compound  symmetry  method  result
Hf2Pd2InBi  I-42d  HSE06 + SOC  Seebeck coefficient at zero doping and T = 300 K -194 μV K⁻¹; Seebeck coefficient at zero doping and T = 600 K -87 μV K⁻¹; Seebeck coefficient at zero doping and T = 900 K -59 μV K⁻¹
Ba₃Bi₂O₆  I4/mmm  HSE06 + SOC  Seebeck coefficient at zero doping and T = 600 K 380 μV K⁻¹; Seebeck coefficient at zero doping and T = 900 K 271 μV K⁻¹